Within scalar-relativistic Hartree-Fock, a two-atom system of uncharged Ar and Tc in free space (lowest state found, referenced to the free atoms) (remark: not checked against measurements) is found to have an interaction energy (2 Å apart) of 4.018 eV, an interaction energy (2.2 Å apart) of 2.325 eV, an interaction energy (2.4 Å apart) of 1.460 eV, an interaction energy (2.6 Å apart) of 0.972 eV, an interaction energy (2.8 Å apart) of 0.664 eV and an interaction energy (3 Å apart) of 0.454 eV.